r2SCAN gives the (113) surface of Pd6PbSn in P4/mmm a specific surface energy of 1.29 J m⁻².
r²SCAN+rVV10 predicts that a (102) slab of Ga6CdAs4Se4 in P-42m, #111 has a specific surface energy of 0.71 J m⁻².